Computed values

r²SCAN gives the (101) surface of GaNiBa (Pnma, No. 62) (no spin) a WF of 1.90 eV.
r2SCAN+U ΔSCF estimate, scaled to measurement predicts that B1 KBr has an est. lowest Eu(II) 4f-to-5d transition energy in absorption of 3.11 eV.
GGA-PBE predicts that the TiN/HfO2 (1.8 nm)/SiO2 (0.7 nm) stack with 1 Al in the cap plane, 3 vacancies in the oxygen plane and 4 vacancies in the contact plane has a work of separation (WoS) of 9.30 J/m2.
r2SCAN+D4 gives ScOI (C2/m, No. 12) a net magnetic moment μ of 0.00 μB per atom.
r2SCAN solubilities by mass action, with pair-diffusion equations gives Ga-doped Ge (30 nm, 1×10²⁰ cm⁻³) on As-doped Ge (1.5×10¹⁷ cm⁻³) annealed for 4 s at 750 °C an electrically active impurity concentration at the surface of 10.0 10¹⁹ cm⁻³.
r²SCAN gives Os4B5 (P63/mmc) a ΔEf of -0.23 eV/atom.
HSE with spin-orbit coupling, exact exchange interpolated by composition predicts that AlIn3Sb4 (strain: −0.6%) has a min(EX, EL) − EΓ of 0.339 eV.
BEEF-vdW predicts that V2TlNaK2O6F2 (P-3m1, No. 164) has a ΔEf of -2.39 eV/atom.
r²SCAN predicts that Al3Ba3Si (Imm2, No. 44) has a net magnetic moment μ of 0.10 μB per atom.
r²SCAN predicts that GdRhAl4Si2 (P4/mmm) (remark: the magnetic order is undecided) has a net magnetic moment μ of 0.88 μB per atom.
a fit to the RPA's screening (on r2SCAN's bands) gives ordered LiBr0.25Cl0.75 (P-43m, No. 215) a range-separation parameter of the model dielectric function of 1.22 Å⁻¹.
GGA-PBE gives Ta3Ce (Pm-3m, No. 221) a calculated energy band gap of 0.00 eV.